Simulation summary

With r2SCAN, we obtain for a neutral Zr_Fe center in hexagonal Zr2Fe3Rh (No. 194) (periodic cell with 36 atoms) (remark: doubtful) a density of electronic states g(E) within roughly 0.4 eV on either side of the Fermi level of 0.790 states/eV per atom, a spin polarization near the Fermi level of 0.84 %, a total spin moment per cell of 1.776 Bohr magnetons and a highest spin magnetic moment among all atomic sites of 2.652 Bohr magnetons. With HISS, we obtain for Co3Al4 (C2/m) a density of electronic states g(E) within roughly 0.4 eV on either side of the Fermi level of 0.443 states/eV per atom. With HSE06, we obtain for a neutral Ta_Ga center in trigonal Hf3Ta2Ga3 (No. 162) (periodic cell with 48 atoms) a density of electronic states g(E) within roughly 0.4 eV on either side of the Fermi level of 0.379 states/eV per atom. With PBEsol, we obtain for a neutral Al_i center in rhombohedral AgAl6 (No. 166) (periodic cell with 28 atoms) a density of electronic states g(E) within roughly 0.4 eV on either side of the Fermi level of 0.335 states/eV per atom. Calculations on tetragonal LaPdGeP (No. 129) with r2SCAN yield a density of electronic states g(E) within roughly 0.4 eV on either side of the Fermi level of 0.457 states/eV per atom. Calculations on a neutral V_Ag center in monoclinic Co2AuAgSn4 (No. 10) (periodic cell with 32 atoms) with PBEsol yield a density of electronic states g(E) within roughly 0.4 eV on either side of the Fermi level of 0.670 states/eV per atom. With rev-vdW-DF2, we obtain for cubic ScZr3N4 (No. 221) a density of electronic states g(E) within roughly 0.4 eV on either side of the Fermi level of 0.312 states/eV per atom. Calculations on Sc4Pt2AuAg (R-3m) with PBEsol yield a density of electronic states g(E) within roughly 0.4 eV on either side of the Fermi level of 0.748 states/eV per atom. Calculations on tetragonal MnPd14Cu (No. 123) with N12 yield a density of electronic states g(E) within roughly 0.4 eV on either side of the Fermi level of 1.427 states/eV per atom, a spin polarization near the Fermi level of 3.39 % and a highest spin magnetic moment among all atomic sites of 3.805 Bohr magnetons. With HISS, we obtain for an Au_Ni center in cubic ZrNi4In (No. 216) (substitution level 1/16) a density of electronic states g(E) within roughly 0.4 eV on either side of the Fermi level of 0.553 states/eV per atom. Calculations on a Pb_Sb center in orthorhombic La5Ir2Sb (No. 69) (substitution level 1/4) with PBEsol yield a density of electronic states g(E) within roughly 0.4 eV on either side of the Fermi level of 0.930 states/eV per atom. With rVV10, we obtain for a neutral Hf vacancy (site 3 of 4) in Hf4TiS4Se6 (P3m1) (45-atom cell) a density of electronic states g(E) within roughly 0.4 eV on either side of the Fermi level of 0.149 states/eV per atom.